First-principles data

- trigonal Sc5Be6Si6 (P-31m, No. 162): DFT-PBE density 2.91 g/cm³, energy above competing phases 119 meV/atom, cohesive energy 4.55 eV/atom, states at Fermi level 0.45 per eV per atom
- cubic TlCl (Fm-3m, No. 225): DFT (r2SCAN) density 5.98 g/cm³, cohesive energy 2.86 eV/atom; vs experimental value: density = 6.37 g/cm³ (NaCl structure); TlCl (Pm-3m): cohesive energy = 508 kJ/mol (heats of formation)